Simulation summary

- amorphous InGaZnO4 with a low mass density of 5.24 g cm⁻³, Ga atom (bonded to 4 O; 2.65 Å from the defect) at an O vacancy (charge +2; the missing O was bonded to 2 Ga and 1 Zn; nearest metals Zn at 1.7 Å, Ga at 2.6 Å, Ga at 2.8 Å, Ga at 3.6 Å and Ga at 3.7 Å): HSE06 on r2SCAN geometries (remark: such values missed their lab check; a learned potential made the glass; includes a lasting rearrangement of the glass) gallium-71 quadrupolar coupling C_Q 25.5 MHz